DFT results

DFT-LDA run on tetragonal CHN, at a pressure of 4.5 GPa finished: computed electronic band gap = 5.05 eV
HSE06 hybrid DFT run on LiCa₂SbO (space group P4/mmm) finished: computed electronic band gap = 0.96 eV
HSE06 hybrid DFT run on GaAl₅P₃As₃ (space group P3m1) finished: computed electronic band gap = 2.16 eV
HISS run on VPtAl₂ (space group P4/mmm) finished: computed electronic band gap = 0.00 eV
DD-RSH-CAM run on CuC₂NH₂Br (space group P1̄) finished: computed electronic band gap = 3.86 eV
DFT (PBEsol) run on W₂NbAl (space group P4₂/mmc) finished: computed electronic band gap = 0.00 eV
sX-LDA run on YMgPt₂Sb₂ (space group P4̄m2) finished: computed electronic band gap = 0.00 eV
HSE06 hybrid DFT run on NaAuF₂ (space group P6₃/mmc) finished: computed electronic band gap = 1.53 eV
HSE06 hybrid DFT run on LaBi₂O₄I (space group P4/mmm) finished: computed electronic band gap = 2.03 eV
r2SCAN+D3(BJ)-ATM run on ScCuHfS₄ (space group Imma) finished: computed electronic band gap = 0.18 eV
TPSSh run on Sr₂ZnCdO₂Te₂ (space group Cm) finished: computed electronic band gap = 2.16 eV
r2SCAN+SOC run on InGa₃BSb₅ (space group R3m) finished: computed electronic band gap = 0.00 eV